Calculated properties

r2SCAN+rVV10 run on a W vacancy near the interface of amorphous Al2O3 on monolayer WSe2, 3.2 Å into the monolayer WSe2 from interface 2, at a site bonded to 6 Se (remark: one site in one model; includes a wider rearrangement of the stack; the carrier is trapped on other atoms nearby; not converged with the cell's size; a broken-symmetry spin state; the same calculation in HSE06 missed its lab check) finished: trap energy above the valence band of 1L WSe2, -1/-3 transition = 0.95 eV
r2SCAN+rVV10 run on interstitial H defect in the near-interface region of an amorphous HfO2/monolayer WSe2 stack, site in a-HfO2 at 5.6 Å from interface no. 2, bound to 1 O in the +1 state and to 3 Hf in the -1 state (remark: one site in one model; one charge is only metastable; the same calculation in HSE06 missed its lab check) finished: trap energy above the valence band of 1L WSe2, +1/0 transition = 3.03 eV, trap energy above the valence band of 1L WSe2, 0/-1 transition = -0.40 eV